Computed values

Within LDA, HfSn3Zr4C2 [Fmmm] is found to have a density of states within about 0.2 eV of the Fermi level of 0.795 states/eV per atom.